W in place of one Si atom 4.5 Å below the Si-terminated hexagonal MoSi2(10-11) surface was studied in RPBE on rescaled rev-vdW-DF2 geometries (remark: the same calculation in rev-vdW-DF2 missed its lab check on pure metals), where its ΔE_sub (W from W(s), Si to Si(s)) equals 2.44 eV.